DFT results

| Compound | Symmetry | Theory | Shear modulus [GPa] | Young's modulus [GPa] |
|---|---|---|---|---|
| TaMo | Pm-3m | r2SCAN | 81 | 218 |